Computed values

Task: estimate the r2SCAN result for an H atom (of a hydroxyl; nearest O at 0.986 and 1.91 Å; its O has In at 2.23 Å (which has 6 O), In at 2.28 Å (6 O), In at 2.29 Å (6 O)) at interstitial H (charge +1; as a hydroxyl; nearest metals In at 2.9 Å, In at 2.9 Å, In at 2.9 Å, In at 3.1 Å and In at 3.1 Å) in a-In2O3 (remark: such values missed their lab check, which had only other elements; a learned potential made the glass).
Answer: ²H C_Q 0.233 MHz and asymmetry parameter η of the electric field gradient tensor 0.02

Task: estimate the LAK on r2SCAN geometries result for an H atom (of a hydroxyl; nearest O at 0.980 and 1.89 Å; its O has In at 2.26 Å (which has 6 O), In at 2.28 Å (5 O), In at 2.33 Å (6 O)) at interstitial H (charge +1; as a hydroxyl; nearest metals In at 2.7 Å, In at 2.7 Å, Ga at 2.8 Å, In at 2.8 Å and In at 2.9 Å) in a-In-Ga-O (cation ratio In:Ga = 1:1) (remark: such values missed their lab check, which had only other elements; a learned potential made the glass; includes a lasting rearrangement of the glass).
Answer: ²H C_Q 0.250 MHz and asymmetry parameter η of the electric field gradient tensor 0.04

Task: estimate the r2SCAN result for an H atom (of a hydroxyl; nearest O at 0.972 and 2.10 Å; its O has Zn at 1.95 Å (which has 4 O), Zn at 2.17 Å (4 O), In at 2.27 Å (6 O)) at interstitial H (charge -1; as a hydroxyl; nearest metals Zn at 2.3 Å, In at 2.4 Å, Zn at 2.4 Å, Zn at 2.5 Å and Zn at 2.8 Å) in a-InGaZnO4 (remark: such values missed their lab check, which had only other elements; a learned potential made the glass; it may ionize in a larger cell; metals trap two of the electrons, and in HSE06 such forms are almost never as stable as charge +1; includes a lasting rearrangement of the glass).
Answer: ²H C_Q 0.277 MHz and asymmetry parameter η of the electric field gradient tensor 0.04

Q: What does LAK on r2SCAN geometries give for an H atom (neighbours Ga at 1.72 Å (which has 4 O), In at 1.88 Å (5 O); nearest O at 2.46 and 2.47 Å) at interstitial H (charge -1; as H on metal; nearest metals Ga at 1.7 Å, In at 1.9 Å, Zn at 2.7 Å, In at 3.1 Å and Zn at 3.2 Å) in amorphous In-Ga-Zn oxide (In:Ga:Zn = 1:1:2) (remark: such values missed their lab check, which had only other elements; a learned potential made the glass; usually not the lowest form at this charge)?
A: The ²H C_Q is 0.080 MHz and the asymmetry parameter η of the electric field gradient tensor is 0.14.

Q: What does HSE06 on r2SCAN geometries give for an H atom (neighbours Zn at 1.65 Å (which has 3 O), In at 1.90 Å (4 O); nearest O at 2.49 and 2.53 Å) at interstitial H (charge -1; as H on metal; nearest metals Zn at 1.6 Å, In at 1.9 Å, In at 2.9 Å, Zn at 3.1 Å and In at 3.5 Å) in a-In-Zn-O (cation ratio In:Zn = 5:1) (remark: such values missed their lab check, which had only other elements; a learned potential made the glass; usually not the lowest form at this charge)?
A: The ²H C_Q is 0.053 MHz and the asymmetry parameter η of the electric field gradient tensor is 0.69.

Task: estimate the LAK on r2SCAN geometries result for an H atom (of a hydroxyl; nearest O at 1.007 and 1.58 Å; its O has Ga at 1.87 Å (which has 4 O), Ga at 1.94 Å (6 O)) at interstitial H (charge +1; as a hydroxyl; nearest metals Ga at 2.3 Å, In at 2.4 Å, Ga at 2.5 Å, Ga at 2.8 Å and In at 3.0 Å) in amorphous indium gallium zinc oxide with an atomic ratio of In:Ga:Zn = 2:1:1 (remark: such values missed their lab check, which had only other elements; a learned potential made the glass).
Answer: ²H C_Q 0.167 MHz and asymmetry parameter η of the electric field gradient tensor 0.13

Q: What does LAK on r2SCAN geometries give for an H atom (neighbours Ga at 1.69 Å (which has 4 O), Ga at 1.83 Å (4 O); nearest O at 2.31 and 2.35 Å) at interstitial H (charge -1; as H on metal; nearest metals Ga at 1.7 Å, Ga at 1.8 Å, Ga at 2.3 Å, Ga at 2.8 Å and In at 3.3 Å) in a-In-Ga-O (cation ratio In:Ga = 1:5) (remark: such values missed their lab check, which had only other elements; a learned potential made the glass; usually not the lowest form at this charge)?
A: The ²H C_Q is -0.042 MHz and the asymmetry parameter η of the electric field gradient tensor is 0.87.

Q: What does LAK on r2SCAN geometries give for an H atom (neighbours In at 1.87 Å (which has 4 O), Zn at 2.18 Å (3 O), In at 2.30 Å (5 O); nearest O at 2.73 and 2.73 Å) at an O vacancy holding one H (charge +1; as H on metal; the missing O was bonded to 3 In and 1 Zn; nearest metals In at 2.0 Å, In at 2.2 Å, Zn at 2.3 Å, In at 2.4 Å and Zn at 3.2 Å) in amorphous indium gallium zinc oxide with an atomic ratio of In:Ga:Zn = 4:1:1 (remark: such values missed their lab check, which had only other elements; a learned potential made the glass)?
A: The ²H C_Q is 0.037 MHz and the asymmetry parameter η of the electric field gradient tensor is 0.35.